α-alumina [R-3c], neutral missing O atom, 40-atom cell, O-rich
functional: LDA
remark: doubtful: it includes the strain energy of another functional's geometry
E_f: 7.65 eV